PaHTeI [R3m, no. 160] / r2SCAN+rVV10 / magnitude of the spin contribution to the protactinium magnetic moment in the presence of SOC: 0.71 μB / total spin magnetization with SOC: 0.94 μB per formula unit
SrMg₂Sn₄ [C2/c, no. 15] / r2SCAN / EFG tensor eigenvalue Vzz for Sr: -2.29 ×10²¹ V/m² / asymmetry parameter of the electric field gradient at Sr: 0.90 / unsigned quadrupole coupling constant (QCC) of Sr: 16.9 MHz / max. NQR freq. (Sr): 2.62 MHz / EFG tensor eigenvalue Vzz for Mg: -0.54 ×10²¹ V/m² / asymmetry parameter of the electric field gradient at Mg: 0.72
Ag₂Cd(CO₃)₂ [R3̄, no. 148] / r2SCAN shifted to the HSE06 gap / ordinary index no at 589 nm (E ⊥ c): 1.92 / refractive index nc at 589 nm: 1.71
HfTiN [C2/m] / r2SCAN / stiffness coefficient c11: 286 GPa / stiffness coefficient c12: 125 GPa / stiffness coefficient c13: 131 GPa / stiffness coefficient c22: 385 GPa / stiffness coefficient c23: 43.7 GPa / stiffness coefficient c33: 377 GPa
CaPd₄In₈ [I4/mmm, no. 139] / r2SCAN (remark: metallic, and in good metals electrons carry most of the heat) / ratio of bulk to shear moduli (K/G): 2.44 / longitudinal wave speed cL: 3.99 km s⁻¹ / transverse sound velocity: 2.06 km s⁻¹ / mean acoustic wave velocity: 2.30 km s⁻¹ / TD: 250 K / lower limit of lattice thermal conductivity: 0.60 W m-1 K-1
CrMnCo₂ [P4/mmm, no. 123] / r2SCAN / per-atom electron population of the occupied Cr(3d) states: 5.2 / centre of gravity of the occupied Cr 3d states with respect to the Fermi energy: -2.03 eV / per-atom electron population of the occupied Mn(3d) states: 5.7 / centre of gravity of the occupied Mn 3d states with respect to the Fermi energy: -2.42 eV / per-atom electron population of the occupied Co(3d) states: 7.8 / centre of gravity of the occupied Co 3d states with respect to the Fermi energy: -2.24 eV
Ba2Sr6Pt [Fm-3m] / r2SCAN / partial DOS of Ba 5d states at EF per eV and Ba atom: 1.00 / partial DOS of Sr 4d states at EF per eV and Sr atom: 0.52 / partial DOS of Pt 5d states at EF per eV and Pt atom: 0.026
HfZr12Bi3 [Pmmm] / r2SCAN / bulk resistivity times mean free path along the axis where the product is largest: 29.1 ×10⁻¹⁶ Ω m²
NbRuB [Pmma] / r2SCAN / stiffness coefficient c11: 497 GPa / stiffness coefficient c12: 233 GPa / stiffness coefficient c13: 145 GPa / stiffness coefficient c22: 350 GPa / stiffness coefficient c23: 252 GPa / stiffness coefficient c33: 497 GPa
La₃CuIn₃Ge₂ [P6̄2m, no. 189] / r2SCAN / stiffness coefficient c11: 94.2 GPa / stiffness coefficient c12: 51.0 GPa / stiffness coefficient c13: 48.3 GPa / stiffness coefficient c33: 124 GPa / stiffness coefficient c44: 51.9 GPa
Ba₃P₃O₁₀Br [P2₁2₁2₁, no. 19] / r2SCAN shifted to the HSE06 gap / refractive index n along [100] at λ = 589 nm: 1.69 / index of refraction along b at a wavelength of 589 nm: 1.71 / refractive index nc at 589 nm: 1.69
RbLiLaBr₅ [C2/c, no. 15] / r2SCAN+rVV10 / conduction-band density-of-states effective mass: 40 m_0 / Nc at 300 K: 6.4e+21 cm⁻³ / energy separation between the two lowest conduction bands: 0.00 eV / hole mass: 6.3 m_0 / hole density-of-states effective mass: 7.6 m_0 / effective density of states in the valence band at 300 K: 5.3e+20 cm⁻³
ScAm₂TaO₆ [P2₁/c, no. 14] / r2SCAN / energy above the convex hull: 0.0 meV per atom / crystal binding energy relative to isolated atoms: 6.70 eV per atom / calculated density: 10.28 g/cm³ / spin-orbit-corrected formation energy per atom: -3.317 eV per atom
Y2Te4SO14 [P-1] / r2SCAN / calculated volume deformation potential of the minimum direct band gap: 0.65 eV / bulk modulus: 50.3 GPa
L12 Fe₃Al / r2SCAN / cell volume per atom: 12.1 Å3/atom
ZrRuGa [P6̄2m, no. 189] / r2SCAN / lightness (L*): 77 / a*: -1 / b* (CIELAB color): 1 / C* (CIELAB color): 1
TiTa₃Nb₃ [P2₁/m, no. 11] / r2SCAN / Fermi-level DOS including spin-orbit effects: 1.45 per eV per atom / cohesive energy with SOC: 6.59 eV per atom
Sr₄Mg₃Al [P4/mmm, no. 123] / r2SCAN / ε2^inter(3 eV): 5.1 / ε2^inter(5 eV): 2.0
YMgGe [Pnma, no. 62] / r2SCAN / shear elastic modulus: 50.8 GPa / Young's modulus: 123 GPa / Poisson's ratio ν: 0.21 / calculated density: 4.67 g/cm³ / bulk modulus: 70.5 GPa / elastic anisotropy (universal index): 0.23
ScAu6Zn6 [Immm] / r2SCAN / ε2^inter(3 eV): 12 / ε2^inter(5 eV): 5.0
Sr₆Nb₂O₁₁ [P1, no. 1] / r2SCAN / stiffness coefficient c24: 4.2 GPa / stiffness coefficient c25: 2.0 GPa / stiffness coefficient c26: 6.7 GPa / stiffness coefficient c34: -3.6 GPa / stiffness coefficient c35: -3.4 GPa / stiffness coefficient c36: 0.9 GPa
CaPbGeCl₆ [P4₂nm, no. 102] / r2SCAN+rVV10 / EFG tensor eigenvalue Vzz for Ca: 0.85 ×10²¹ V/m² / asymmetry parameter of the electric field gradient at Ca: 0.31 / unsigned quadrupole coupling constant (QCC) of Ca: 0.839 MHz / max. NQR freq. (Ca): 0.178 MHz / EFG tensor eigenvalue Vzz for Pb: -5.74 ×10²¹ V/m² / asymmetry parameter of the electric field gradient at Pb: 0.65
AgCuF₅ [C2/m, no. 12] / r2SCAN+U+rVV10 / energy above the convex hull: 42 meV per atom / calculated density: 4.46 g/cm³
CaZrAs [I4/mmm, no. 139] / r2SCAN / per-atom electron population of the occupied Zr(4d) states: 3.3 / centre of gravity of the occupied Zr 4d states with respect to the Fermi energy: -1.69 eV / per-atom electron population of the occupied As(4s) states: 1.7 / centre of gravity of the occupied As 4s states with respect to the Fermi energy: -11.35 eV / per-atom electron population of the occupied As(4p) states: 4.4 / centre of gravity of the occupied As 4p states with respect to the Fermi energy: -3.36 eV